DFT results

1. In₂GaAlN₄ (space group P3m1), under biaxial strain of +0.5% in the (112̄0) plane: DFT (PBE) out-of-plane strain normal to (112̄0) -0.362 %
2. TaSi₅C₆ (space group P3m1), under biaxial strain of -2.4% in the (112̄0) plane: r2SCAN meta-GGA out-of-plane strain normal to (112̄0) 1.079 %
3. WMoPt₃Al₇ (space group P312), under biaxial strain of -1.5% in the (112̄0) plane: r2SCAN meta-GGA out-of-plane strain normal to (112̄0) 1.598 %
4. InAlO3 (space group R32), -2.25% biaxial strain in the (11-20) plane: DFT (PBE) out-of-plane strain normal to (112̄0) 1.840 %